First-principles data

Crystal & Symmetry & Case & Method & Remark & Intrinsic resistivity at 300 K [μΩ-cm] \\
\hline
hexagonal intermetallic ScCu$_5$ & P6/mmm & - & PBEsol & - & 13.3 \\
hexagonal titanium tantalum aluminum carbide TiTaAlC & P-6m2 & - & PBEsol & - & 20.1 \\
trigonal Nb$_4$V$_2$CN$_5$ & P3m1 & - & PBEsol & - & 23.9 \\
Ta2W2MoN5 & P3m1 & +0.8% uniaxial strain along [0001] & PBEsol & - & 63.4 \\
Cu2GaIn3 & P-4m2 & - & r2SCAN & - & 6.5 \\
Y2TeS & R-3m & - & PBEsol & - & 48.5 \\
hexagonal scandium gallium silicide Sc$_3$Ga$_4$Si$_2$ & P-62m & - & r2SCAN & - & 40.7 \\
tetragonal hafnium tungsten boride Hf$_2$WB$_2$ & P4/mbm & lattice parameters set to Ta$_2$WB$_2$ values & r2SCAN & - & 11.0 \\
NiAl2 & P-62m & - & PBEsol & - & 18.3 \\
orthorhombic intermetallic SrRhZn & Imma & - & r2SCAN & - & 39.2 \\
orthorhombic titanium molybdenum silicide TiMoSi & Fmmm & lattice parameters set to ZrMoSi values & r2SCAN & doubtful & 92.3 \\
TaNbW3 & I4mm & - & PBEsol & - & 4.5 \\